Simulation summary

Compound, Symmetry, System, Functional, Formation energy [eV]
rhombohedral intermetallic Ba₂NiCu, "R3m, no. 160", "neutral Cu_Ni, 28-atom cell, from the pure elements", SevenNet-l3i5 (machine-learned potential), -0.02
In5Bi, R32, "neutral In-on-Bi antisite, 24-atom cell, In-rich", SevenNet-l3i5 (machine-learned potential), 0.02